Calculated properties

rock salt rubidium bromide, (1 1 0) slab, 9.7 Å film | PBE+D3 | electron affinity χ: 1.66 eV
211 MAX phase Ti2AlC, (10-10) slab, 5.3 Å film | PBE | surface energy γ: 2.42 J/m2
V2NbTa2C5 (Immm), (010) surface, 4.4 Å film | rev-vdW-DF2 | density of states N(E) averaged over approximately E_F ± 0.2 eV: 0.471 states/eV per atom
ScGaO3 (R32, rhombohedral) | r2SCAN (remark: doubtful) | directional harmonic mean hole mass ⟨1/m_h*⟩⁻¹: 1.453 m0
hexagonal delafossite ScCuO2, (11-20) slab, 8.0 Å film | PBEsol | surface energy γ: 1.13 J/m2
Mg4ZnS3Se2 (Cm, monoclinic) | PBE | conduction-band effective mass: 0.21 m0
ordered NbAs0.5P0.5 (Imm2, orthorhombic) | PET-OMat-S (machine-learned potential) | E_f: -0.82 eV/atom
Li4PbSe2I2 (P4/mmm, tetragonal), neutral Pb on the Se site, 36-atom cell | PBE | net spin magnetization integrated over the cell: 1.998 Bohr magnetons | largest on-site spin moment: 0.851 Bohr magnetons